Computed values

| compound | space group | case | functional | result |
|---|---|---|---|---|
| Pt3CdO6 | Cmmm | - | r²SCAN | ρ 11.23 g/cm³; mean nearest-neighbour (NN) spacing 2.031 Å; unit cell dimension a 7.224 Å; cell length b 10.20 Å; cell length c 3.188 Å; average distance from the Cd site to its 8 nearest neighbors 2.400 Å |
| Cu2GaAlSe4 | I-4 | +5.4% shear strain between [110] and [001] | r²SCAN | calculated minimum direct energy gap 0.903 eV |
| Pd2CuAl | P4/mmm | - | SevenNet-l3i5 (machine-learned potential) | average volume per atom 14.0 A^3/atom |
| AgGaO2 | I-42d | +1.2% uniaxial strain along [110] | HSE06 | unit cell dimension a 5.138 Å; cell length c 8.315 Å; ρ 6.342 g/cm³; mean nearest-neighbour (NN) spacing 1.982 Å; shortest Ga–X distance (X in the first shell) 1.846 Å; largest Ga–ligand distance in the first coordination shell 1.847 Å |